With DFT (r2SCAN), we obtain for CrAgO3F in C2/m, no. 12 an effective mass of electrons of 4.90 m_e.
With r2SCAN+U+rVV10, we obtain for MgNiO2H2Cl2 in P3m1, no. 156 an effective mass of electrons of 5.00 m_e.
Calculations on Ag2In2Se3S in C2 with r2SCAN+rVV10 yield an effective mass of electrons of 0.11 m_e.
With DFT (r2SCAN), we obtain for PuRhSrO6 in P-31c, no. 163 an effective mass of electrons of 6.60 m_e.
With r2SCAN+rVV10, we obtain for Pb4(CO3)Cl6·H2O in P21/m, no. 11 an effective mass of electrons of 0.57 m_e.
Calculations on Cd4TeSe3 in P-43m with r2SCAN+rVV10 yield an effective mass of electrons of 0.10 m_e.
With DFT (r2SCAN), we obtain for Nb4Ca3O12F2 in R-3m, no. 166 an effective mass of electrons of 0.85 m_e.
Calculations on CaN2I2 in C2/m, no. 12 with r2SCAN+rVV10 yield an effective mass of electrons of 0.90 m_e.
Calculations on Sn2CrTlCl8 in P-1, no. 2 with r2SCAN+U+rVV10 yield an effective mass of electrons of 3.20 m_e.
Calculations on Tl2CaMgBr6 in R-3 with r2SCAN+rVV10 yield an effective mass of electrons of 0.70 m_e.
With DFT (r2SCAN), we obtain for ordered MgZr0.5Ti0.5N2 in P2/m, no. 10 an effective mass of electrons of 0.49 m_e.
With DFT (r2SCAN), we obtain for ordered SrHf0.25Ti0.75O3 in Cmmm, no. 65 an effective mass of electrons of 0.72 m_e.
Calculations on Na2HgIn2Br6 in C2/m with r2SCAN+rVV10 yield an effective mass of electrons of 0.60 m_e.
With DFT (r2SCAN), we obtain for K3YB2O6 in Pnnm, no. 58 an effective mass of electrons of 0.57 m_e.
With DFT (r2SCAN), we obtain for ordered ZnSn0.5Ge0.5As2 in I-4, no. 82 an effective mass of electrons of 0.04 m_e.
Calculations on K2PtCl3F in Amm2 with r2SCAN+rVV10 yield an effective mass of electrons of 0.91 m_e.
With DFT (r2SCAN), we obtain for PrCoC6N6 in P63/mmc, no. 194 an effective mass of electrons of 1.60 m_e.
With r2SCAN+rVV10, we obtain for C10H6Cl6HgN2 in P-4b2, no. 117 an effective mass of electrons of 2.20 m_e.
Calculations on RhLiCl4 in P2/m, no. 10 with r2SCAN+rVV10 yield an effective mass of electrons of 1.50 m_e.
With r2SCAN+rVV10, we obtain for C14H18Cl2N6O6 in P-1 an effective mass of electrons of 6.60 m_e.
With DFT (r2SCAN), we obtain for GaScK2F6 in Fm-3m, no. 225 an effective mass of electrons of 1.90 m_e.
Calculations on Sc2DyRb3Te6 in C2/m, no. 12 with r2SCAN+rVV10 yield an effective mass of electrons of 0.64 m_e.
Calculations on NiRb2F4 in I4/mmm, no. 139 with r2SCAN+U yield an effective mass of electrons of 5.50 m_e.
With r2SCAN+U, we obtain for WCaSbO6 in C2/c, no. 15 an effective mass of electrons of 3.20 m_e.
With DFT (r2SCAN), we obtain for M'-lutetium tantalate an effective mass of electrons of 2.20 m_e.
With r2SCAN+U, we obtain for VZrKF7 in Pnna, no. 52 an effective mass of electrons of 16.00 m_e.
Calculations on AgBSe2 in I-42d with DFT (r2SCAN) yield an effective mass of electrons of 0.29 m_e.
Calculations on C12H11CuIN3S2 in P-1, no. 2 with r2SCAN+rVV10 yield an effective mass of electrons of 9.40 m_e.
With DFT (r2SCAN), we obtain for Cs6ZnF8 in R-3 an effective mass of electrons of 0.51 m_e.
Calculations on Zn2Cs2Si8O19 in C2, no. 5 with DFT (r2SCAN) yield an effective mass of electrons of 0.52 m_e.
With r2SCAN+rVV10, we obtain for C10H8CoN8O2 in P-1, no. 2 an effective mass of electrons of 3.80 m_e.
With r2SCAN+rVV10, we obtain for K3AlSe3 in P21/c an effective mass of electrons of 0.30 m_e.